Simulation summary

At the TASK on r²SCAN geometries level, Cd-substituted InP (F-43m, 3.7% Cd occupancy on the In site, 7.3×10²⁰ cm⁻³) (periodic doping, neutral charge state, lattice vectors held at pristine r2SCAN+rVV10 values, SOC off) (remark: not checked against measurements) shows a distance of E_F below the VB edge of 0.200 eV and an ε_c − ε_F of 1.970 eV.

According to LAK on r²SCAN geometries, heavily B-doped 4H-SiC (P6_3mc) with 2.08% substitution on the C sublattice (1.0×10²¹ cm⁻³) (neutral dopant in a periodic supercell, quasi-cubic site with 4 Si neighbors, undoped r2SCAN lattice parameters, 3m site symmetry, without SOC) (remark: not checked against measurements; another form is close in energy, and other methods may prefer it) has a valence band maximum relative to the Fermi level in the undoped crystal with the same hole density and a uniform neutralising background of 0.165 eV.

According to r²SCAN on r²SCAN+rVV10 geometries, P-doped 2H-MoS2 (P63/mmc, 6.25% of S sites substituted, 2.3×10²¹ cm⁻³) (bulk layered structure, periodically repeated neutral impurities, r2SCAN+rVV10 lattice of the pure host, spin-orbit coupling not included) (remark: not checked against measurements) has a valence band maximum relative to the Fermi level in the undoped crystal with the same hole density and a uniform neutralising background of 0.700 eV.

According to r2SCAN meta-GGA, F-43m 3C-SiC with 1.56% Al occupancy of the Si site (7.6×10²⁰ cm⁻³) (periodically repeated neutral dopants, lattice constants fixed at the undoped r2SCAN values, no SOC) (remark: not checked against measurements) has a distance of E_F below the VB edge of 0.088 eV and an ε_c − ε_F of 1.779 eV.